amorphous SiO₂ film surface with an areal OH density of 4.1/nm², reaction O-[C3H9Si]* + Hf(OiPr)4 → O-Hf(OiPr)3* + [C3H9Si]OiPr (Hf(OiPr)4 = tetraisopropoxohafnium) at a full inhibitor layer of (dimethylamino)trimethylsilane (bound by SiMe3(NMe2) + H* → SiC3H9* + C2H7N; 2.8 per nm²), slab cell with a surface area of 1.45 nm²
functional: r2SCAN+rVV10
remark: an unconfirmed saddle; one patch of a glass that a learned potential made; the slab has a lower form
qB(reacting Si, TS) from Bader charge analysis: 2.99 e
qB(reacting Hf, TS) from Bader charge analysis: 2.65 e